Q: What does PBEsol on r2SCAN geometries give for solute In atoms in RuAl (ruthenium monoaluminide) (Pm3̄m) (chemical potentials bounded by the elemental phases or spontaneous vacancy formation, competing compounds not considered) (remark: the same calculation in r2SCAN missed its lab check; this route is in doubt)?
A: The equilibrium activation energy for diffusion by the Ru vacancy mechanism, relative to its most stable site (Ru-rich limit) is 4.43 eV, the Q (V_Al mechanism, equilibrium, Ru-rich, from the most stable site) is 5.58 eV, the Q (V_Ru mechanism, equilibrium, Al-rich, from the most stable site) is 2.82 eV and the equilibrium activation energy for diffusion by the Al vacancy mechanism, relative to its most stable site (Al-rich limit) is 8.98 eV.

Task: estimate the LC-ωPBE result for a N3≡Ga• dangling bond near the SiO₂/GaN polar-face interfaces (0.7 Å into the GaN from interface 1, the Ga face, (0001), of GaN against SiO2, total charge 0, reaction: Ga• + NH3 → Ga-NH2 + H) (remark: one path at one site in one model; the dangling bond's spin starts on another atom; the released atom ends up bonded, not free; only one step of a longer route, starting from an intermediate; not checked against measurements).
Answer: EIS − E(DB⁰) − E(NH₃, gas) -1.38 eV, energy at the top of the minimum-energy path relative to the unreacted neutral dangling bond and isolated NH₃ 0.13 eV and formation energy of the final state from the neutral dangling bond and gas-phase NH₃ -0.25 eV

Q: What does r2SCAN on r2SCAN+rVV10 geometries give for a C atom (bonded to 2 H, and to O and Si of the surface) of intact adsorbed CH2 on SiO₂(0001) (α-quartz, 9.7 geminal silanols/nm²) (surface coverage 0.70 nm⁻²) (remark: at best metastable, as a reacted form is lower)?
A: The Bader charge on C in the ground state is -0.23 e, the final-state Bader charge of C, including the core-hole charge is -0.74 e and the Bader electrons gained by the adsorbate upon core-hole creation (overestimates the charge transfer) is 0.61.

Q: What does PBEsol with a finer k-mesh on r2SCAN+rVV10 geometries give for a shorted capacitor of polar (Pca21) Hf0.5Zr0.5O2 (111) between Rh(111) electrodes (6 cation planes thick, ordered alloy, fcc Rh strained to fit the film, abrupt single-domain model, polarization counted from cubic fluorite, with 1/2 N added for each outermost cation at its top interface, at the top electrode) (remark: the same calculation in r2SCAN+rVV10 missed its lab check; includes any change in the interface's bonding)?
A: The ferroelectric modulation of the electron barrier height (polarisation away from minus towards the electrode) is 0.29 eV.

Task: estimate the PBEsol on r2SCAN geometries result for solute Re atoms in TaSi₂ (tantalum disilicide) (P6₂22) (chemical potentials bounded by the elemental phases or spontaneous vacancy formation, competing compounds not considered) (remark: the same calculation in r2SCAN missed its lab check; this route is in doubt).
Answer: equilibrium activation energy for diffusion by the Ta vacancy mechanism, relative to its most stable site (Ta-rich limit) 8.78 eV and Q (V_Ta mechanism, equilibrium, Si-rich, from the most stable site) 7.04 eV

Q: What does PBEsol give for Pca2₁ HfO₂ with 3.12% La on cation sites and 1.56% H on anion sites (zero stress, single Hf₃₁LaO₆₃H SQS, homogeneous polarization switching via the tetragonal phase) (remark: not checked against measurements)?
A: The ferroelectric switching energy barrier is 78.7 meV per formula unit, the energy difference between the reversed and initial states at fixed dopant positions is 12.3 meV per formula unit and the spontaneous polarisation along c, taken as half the switched charge is 51.8 μC/cm².

Q: What does r2SCAN give for N at the Σ7 [1̄11] symmetric tilt boundary with a (321) boundary plane in bcc W (site of lowest segregation energy, one solute atom per 0.94 nm²)?
A: The shortest N-W distance from the solute is 2.02 Å, the net Bader charge of the N solute is -1.53 e and the N solute Voronoi volume is 11.5 Å³.

Q: What does DD-r2SCAN give for the Sr-C pair (Sr_Hf–C_O) in HfZrO₄ (hafnium zirconate) (Pc) (ordered alloy, ground-state structure in each charge state) (remark: not checked against measurements)?
A: The relaxation volume of the defect with charge -1, electron chemical potential at the VBM is 16.8 Å³ and the relaxation volume ΔV_rel of the -1 charge state, Fermi energy at the conduction band edge is 14.7 Å³.

Task: estimate the PBEsol result for an anatase TiO₂ supercell of 16 formula units with 1 Ti replaced by Y and 1 Li added interstitially (most favorable arrangement found, P1 symmetry, no external stress, a ≤ b in the ideal anatase frame) (remark: the same calculation in PBEsol on the r2SCAN+rVV10 structure missed its lab check).
Answer: ε∞ along a 6.45, optical dielectric constant along the b axis 6.40 and optical permittivity ε∞ along c 5.94

Q: What does r2SCAN+rVV10 give for Sr:Hf₀.₂₅Zr₀.₇₅O₂ in the antipolar Pbca phase, 6.25 cation% Sr, with compensating V_O on 3.12% of O sites (zero external stress, random alloy modelled by one Zr₂₃Hf₇Sr₂O₆₂ SQS) (remark: not checked against measurements)?
A: The min(apc, bpc, cpc) is 5.025 Å, the intermediate pseudocubic lattice parameter is 5.126 Å and the longest pseudocubic lattice parameter is 5.278 Å.

Q: What does r2SCAN give for AuAl₂ (gold dialuminide) (Fm3̄m) (CaF2-type, under pure shear stress on (001) along [110]) (remark: past the first instability in r2SCAN)?
A: The lowest phonon frequency at 14% shear strain (small-supercell wavevectors, translational modes excluded, negative if imaginary) is 1.15 THz and the lowest phonon frequency at 22.8% shear strain (small-supercell wavevectors, translational modes excluded, negative if imaginary) is -0.47 THz.

Task: estimate the RPBE result for an ordered alloy with N on 1 of 16 Si sites in Si (Fd-3m) (neutral Si15N cell of symmetry R3m, in shear on (111) along [11-2], other stresses relaxed) (remark: the structure may change to another form before the highest stress; the cell distorts with no load, and only one orientation of that was followed).
Answer: true stress in shear at 12.7% strain 2.41 GPa, true stress in shear at 16.2% strain 3.18 GPa, true stress in shear at 19.7% strain 3.81 GPa, true stress in shear at 23.2% strain 4.29 GPa, true stress in shear at 26.7% strain 4.67 GPa and true stress in shear at 30.2% strain 4.85 GPa

Task: estimate the PBEsol ΔSCF on r2SCAN+rVV10 geometries result for an F atom (bonded to Si, and to Hf of the surface; F-Si 1.68 Å, F-surface Hf 2.32 Å) of intact adsorbed SiF4 on clean (1̄11) face of HfO₂ in the monoclinic phase (surface coverage 0.76 nm⁻²) (remark: not checked against measurements; at best metastable, as a reacted form is lower).
Answer: F 1s binding energy shift relative to F bonded to Si in gas-phase SiF₄ -2.56 eV

Q: What does PBEsol on HSE06 geometries give for a Si vacancy with added 3 H (charge +1; 3.3 Å into the Si from the interface; nearest its centre are H at 1.1 Å, H at 1.2 Å and H at 1.2 Å) in a stack of Si(001)–SiO₂ interface model 3 (remark: atoms' shifts narrowly missed their lab check; one small model of the interface)?
A: The change in initial-state Si 2p binding energy caused by the defect at one atom 2.5 Å from its centre is -0.01 eV, the change in initial-state Si 2p binding energy caused by the defect at one atom 2.6 Å from its centre is 0.00 eV, the change in initial-state Si 2p binding energy caused by the defect at one atom 2.7 Å from its centre is -0.09 eV, the change in initial-state Si 2p binding energy caused by the defect at one atom 2.8 Å from its centre is 1.11 eV, the change in initial-state Si 2p binding energy caused by the defect at one atom 3.6 Å from its centre is 0.25 eV and the change in initial-state Si 2p binding energy caused by the defect at one atom 3.8 Å from its centre is 0.47 eV.

Task: estimate the HSE06 on r2SCAN geometries result for O-doped 4H-SiC (P6₃mc, 1.3×10²¹ cm⁻³, 2.78% of Si sites substituted) (supercell with periodic neutral dopants, hexagonal site, 4 nearest-neighbour C, lattice vectors of the undoped host (r2SCAN), site symmetry m, scalar-relativistic (no SOC)) (remark: not checked against measurements).
Answer: theoretical host bandgap before doping 3.137 eV

Task: estimate the r2SCAN+rVV10 result for Au replacing Pb in B1 lead monosulfide.
Answer: QTAIM charge of the Au atom with the defect in the -1 charge state 0.06 e

Task: estimate the DD-PBE0 on HSE06 geometries result for Pd replacing Zr in m-zirconium(IV) oxide (charge -1, spin 1/2, about C1 symmetry, nucleus: Pd with 6 O at 1.97 to 2.25 Å, part of the defect and with the most spin).
Answer: Voronoi spin population of the atom 0.653 electrons

Q: What does HSE06 give for C on N's site with added H near the interface of Al2O3 on GaN(0001) (6.1 Å into the GaN from interface 2, the N face, (000-1), of GaN against Al2O3) (remark: one site in one model; not checked against measurements)?
A: The E_bind(H) referenced to H interstitial 5.1 Å deep in GaN, EF at valence-band maximum of GaN, positive for binding is 0.18 eV, the H binding energy, interstitial reference 5.1 Å into the GaN (positive = bound), EF at the GaN midgap is 1.10 eV and the hydrogen binding energy (> 0 if bound) relative to the interstitial 5.1 Å within GaN, EF at the CBM of GaN is 0.42 eV.

Q: What does r2SCAN give for vacancy-mediated migration of Mn in OsAl (Pm3̄m) (substitutional on the Os site, paired with V_Os) (remark: not checked against measurements)?
A: The Eb(solute–vacancy), with Eb > 0 for attraction is 0.09 eV.

Task: estimate the harmonic transition-state theory on rev-vdW-DF2 result for the elementary step SiH₄* → SiH₃* + H* on the Cp-precovered (2.7 per nm²) Si-terminated CoSi₂(111) surface (1.49 nm² of surface per periodic cell) (remark: this method missed its lab check on clean surfaces' barriers; the barrier may be too high, as the path starts above the reactants' lowest state; the layer rearranges into a higher form than its reference, and a lower one may exist; the search may have missed a lower arrangement of the layer; the saddle is mainly another motion than the bond's breaking).
Answer: log10 k_fwd (s⁻¹) at 200 °C 3.9, log10 k_fwd (s⁻¹) at 300 °C 5.2, log10 k_fwd (s⁻¹) at 400 °C 6.1, lg(k_rev/s⁻¹) at 300 °C, site-normalised, unit coverages 1.5 and log10(sr) at 300 °C, with sr the reactive sticking coefficient without blocking by the layer -6.6

Q: What does r2SCAN + a Boltzmann size-effect model give for ScPtGa (Pnma) (monocrystalline with (001) top facet, current flow along [010], zero surface specularity) (remark: not checked against measurements; its bulk resistivity comes from a calculation that missed its lab check)?
A: The ρ_film (5 nm, 295 K) is 38.9 μΩ·cm, the ρ_film (10 nm, 295 K) is 33.0 μΩ·cm and the ρ_film (20 nm, 295 K) is 30.1 μΩ·cm.

Task: estimate the PBE0-D3(BJ)/SMD//B3LYP-D4 with no outer waters and a literature proton hydration energy result for the aqueous equilibrium [TiO(H3SiO4)2(H2O)3] ⇌ [Ti(H3SiO4)2(OH)3(H2O)]⁻ + H⁺ (ligand, in any protonation state: silicate) (remark: the same calculation in ωB97M-V/SMD missed its lab check; the method's mean absolute error on like measurements is 4.1 log units).
Answer: dissociation constant (pKa, 25 °C) 6.3

Q: What does r2SCAN ΔSCF give for Be on Al's site next to Zr on Al's site in wurtzite AlN (P63mc) (charge 0, atom: Zr with 5 N at 2.01 to 2.75 Å, part of the defect) (remark: such values missed their lab check, which had only other elements)?
A: The Zr 3d binding energy minus that of zirconium substituting for aluminum in charge state +1 is -0.62 eV, the initial-state contribution to the Zr 3d core-level shift relative to substitutional Zr on the Al site in charge state +1 is -0.60 eV and the final-state contribution to the Zr 3d core-level shift relative to Zr on the Al site in charge state +1 is -0.02 eV.

Q: What does HSE06 ΔSCF on r2SCAN+rVV10 geometries give for an N atom (in C9H17N2Zr; bonded to 2 C and Zr, and to Zn of the surface; one of 2 alike) of the adsorbed product of the step ZrCp(NMe2)3 → Zr(C5H5)(NMe2)2* + NMe2* on wurtzite (B4) ZnO with a bare (101̄0) surface (surface coverage 0.75 nm⁻²) (remark: not checked against measurements; the product may have lower forms)?
A: The core-electron binding-energy shift, N 1s, relative to N bonded to 2 C and Zr in ZrCp(NMe2)3 gas, averaged over 3 such sites is 0.88 eV.